DFT results

monoclinic MgAu2F8 (No. 12) was studied in rVV10, where its lowest optical phonon at the zone centre (negative if imaginary) equals 20.89 cm⁻¹.
HfZr2Ti2N5 (Immm) was studied in DFT-PBEsol, where its lowest optical phonon at the zone centre (negative if imaginary) equals 129.5 cm⁻¹.